DFT results

Crystal	Symmetry	Theory	Cell volume per atom [Å³/atom]
tetragonal Ti2Fe2Rh2GaAl	P-4m2, tetragonal	HISS	12.8
tetragonal Mo4NbN4	I4/m, tetragonal	r²SCAN	10.8
monoclinic TiSn2PtS8	Cm, monoclinic	r2SCAN+rVV10	21.2
MgCd5S3Te3	P3m1	PET-OMAD-S (machine-learned potential)	29.0